Simulation summary

| Compound | Space group | Theory | Elastic tensor component C11 [GPa] | Elastic tensor component C12 [GPa] | Elastic tensor component C13 [GPa] | Elastic tensor component C22 [GPa] | Elastic tensor component C23 [GPa] | Elastic tensor component C33 [GPa] |
|---|---|---|---|---|---|---|---|---|
| V₄RhS₈ | P1̄ | DFT-r2SCAN | 147 | 39.1 | 45.2 | 154 | 35.5 | 131 |
| InAgNi | Cmcm | DFT-r2SCAN | 136 | 91.8 | 105 | 133 | 87.5 | 208 |